| formula | case | functional | mean length of the stretching bonds [Å] |
|---|---|---|---|
| hydroxylated (101) face of α-cristobalite SiO2 with 4.9 OH nm⁻² present as single silanols | band of the Si-O stretch of O bonded to Hf and Si (mixed with the Hf-O stretch of O bonded to Hf and Si; one mode per cell) at the reacting site before the step Hf-O-H* + AlMe3 → Hf-O-AlMe2* + CH4 (earlier: HfCl4 binds at O-H and loses Cl as HCl, then H2O replaces the grafted group's Cl with OH, releasing HCl (three times)), computational cell 1.6 nm² in area | PBEsol | 1.619 |